Simulation summary

| Crystal | Case | Functional | Mean length of its O–Al bonds with the surface prior to the kick [Å] | QTAIM charge of the kicked O atom prior to the kick [e] | Mean partial charge from Bader analysis on the aluminum attached to it before momentum transfer [e] |
|---|---|---|---|---|---|
| bare α-Al$_2$O$_3$(1-102) | recoil ejection of O from the surface, T = 0 K, cell area A = 1.22 nm², outward recoil ⊥ surface, O bound to 4 substrate Al atoms, height −0.92 Å relative to the topmost atom | r²SCAN | 1.93 | -1.67 | 2.50 |